Calculated properties

formula & space group & case & functional & result \\
\hline
orthorhombic ErTa2N4 & Pnma & - & r2SCAN & G-modulus 142 GPa; Young's modulus 358 GPa \\
orthorhombic Hg2GeO4 & Pnma & - & r2SCAN & G-modulus 10 GPa; Young's modulus 29 GPa \\
cubic HfOS & P2_13 & - & G0W0@r²SCAN & calculated G0W0 band gap 4.35 eV \\
orthorhombic ScTiGe4 & Amm2 & - & r2SCAN & bulk elastic modulus 99 GPa \\
Hg2CdZnS4 & I-42m & - & HSE06 & cell volume per atom 24.2 Å³ per atom \\
SrUO3 & Pnma & - & r2SCAN & cell volume per atom 16.1 Å³ per atom \\
rhombohedral Bi2GeS4 & R3m & - & r²SCAN+D4 & calculated bandgap energy 0.37 eV \\
tetragonal Zn2GaPN4 & I-4 & Cr_Ga defect & r²SCAN, against HSE06's band edges & acceptor level position above E_v 3.23 eV; defect luminescence band maximum 1.65 eV; classical carrier capture barrier ΔE_b 1.09 eV \\